Computed values

| formula | space group | case | method | remark | result |
|---|---|---|---|---|---|
| double perovskite PtNiLa2O6(010) slab | - | 5.7 Å film | r²SCAN+rVV10 | doubtful: it includes the strain energy of another functional's geometry | surface energy 1.59 J/m2 |
| L10 RhV | - | Cd at the Rh position, 1 in 16 | r2SCAN | - | density of states within about 0.4 eV of the Fermi level 0.946 states/eV per atom |
| cubic Rh3CaO4 | Pm-3n, No. 223 | N at the O position, 1 in 16 | PBEsol | - | substitution energy 1.92 eV |
| trigonal Sc2C | P-3m1, No. 164 | Sb at the Sc position, 1 in 18 | HSE06 | - | substitution energy 1.92 eV |
| tetragonal Al4Mn5Ta | P4/mmm, No. 123 | - | MACE-MPA-0 (machine-learned potential) | - | formation energy -0.27 eV/atom |
| cubic Fe4TiMg | F-43m, No. 216 | - | PBEsol | doubtful | density of states within about 0.4 eV of the Fermi level 0.807 states/eV per atom; spin polarisation near the Fermi level 6.98 %; largest spin moment on one atom 1.554 μB |
| monoclinic Ca2Ge3O8(110) slab | C2/m, No. 12 | 10.3 Å film | OFR2 | doubtful: it includes the strain energy of another functional's geometry | surface energy 1.02 J/m2 |
| monoclinic Sc2Sr2O5 | C2/m, No. 12 | - | SevenNet-0 (machine-learned potential) | - | volume 15.2 Å³/atom |
| CuSe2Cl | P21/c | sheet, 2 layers | r²SCAN+D3(BJ) | - | mean distance to the nearest neighbour 2.281 Å; height between the outermost atoms 7.954 Å; mean spacing of the layers 5.086 Å |
| monoclinic CsC2O2 | C2/m, No. 12 | neutral interstitial H atom, 40-atom cell | LDA | - | calculated gap between filled and empty levels 0.548 eV |
| baryte-type MnCsO4 | - | Fe at the Mn position, 1 in 4 | DD-PBE0 | - | calculated widest gap near the Fermi level 4.472 eV; calculated gap between filled and empty levels 4.472 eV; net spin moment of the cell 1 μB; largest spin moment on one atom 1.334 μB |
| Zr2Co2Al | P4/mbm | neutral O interstitial, 30-atom cell, from the pure elements | r²SCAN+rVV10 | doubtful: it includes the strain energy of another functional's geometry | formation energy -3.52 eV |
| orthorhombic Mn2Ca3O7 | Cmc2_1, No. 36 | - | r2SCAN | not the ground state | largest spin moment on one atom 2.584 μB |
| trigonal Co5Fe3(11-20) slab | P3m1, No. 156 | 6.1 Å film | PBEsol | doubtful: the cells may differ in a second way, such as a distortion that only some of them made, so their differences needn't come from the stated change | magnetic moment 2.06 μB/atom |
| hexagonal Co3Si | P6_3/mmc, No. 194 | Ti at the Si position, 1 in 6 | HSE06 | - | substitution energy 0.45 eV |
| tetragonal Cu2Nb3(110) slab | I4/mmm, No. 139 | 6.9 Å film | PBEsol | - | work function 4.60 eV |
| tetragonal CoRh2Cr | I4/mmm, No. 139 | neutral interstitial C atom, 32-atom cell | r2SCAN | - | density of states within about 0.4 eV of the Fermi level 1.071 states/eV per atom; spin polarisation near the Fermi level 8.96 %; net spin moment of the cell 34.67 μB; largest spin moment on one atom 2.577 μB |
| rhombohedral Ga2Fe3 | R-3m, No. 166 | - | PET-OMat-S (machine-learned potential) | - | volume 12.7 Å³/atom |
| orthorhombic VTe5 | Cmcm, No. 63 | two-dimensional crystal, 2 layers | PBEsol | doubtful: the k-mesh, or the interpolation on it, may be too coarse | work function 4.40 eV |
| TiNb2Mo5 | I4/mmm | - | r2SCAN | - | density of states within about 0.4 eV of the Fermi level 0.791 states/eV per atom |
| trigonal TiNb3C2Ge2 | P3m1, No. 156 | - | r2SCAN | - | volume 14.1 Å³/atom |
| orthorhombic Sc2Te3 | Fddd, No. 70 | - | r2SCAN | - | calculated band gap 0.35 eV |
| BSe | - | C substituting for B in a sheet, 1 in 32 | r²SCAN+D3(BJ)-ATM | doubtful: the moment doesn't fit the electron count, so bands are partly filled on this k-mesh | calculated widest gap near the Fermi level 2.112 eV; calculated gap between filled and empty levels 0.000 eV |
| hexagonal Ni2BaGe(10-10) slab | P6_3/mmc, No. 194 | 7.1 Å film | HSE06 | doubtful | density of states within about 0.2 eV of the Fermi level 0.500 states/eV per atom |